Calculated properties

Crystal & Space group & System & Method & Work function φ [eV] \\
\hline
thorium cobalt arsenide ThCo$_{2}$As$_{2}$ & - & (100)-oriented slab, ~8 Å thick, indexed on the ordered crystal's axes, outermost Co replaced by Ru & DFT (LDA) & 4.15 \\
palladium selenide Pd$_{4}$Se & P$\bar{4}$2$_{1}$c, tetragonal & (001) surface plane, 11.3 Å thick & DFT (LDA) & 5.11 \\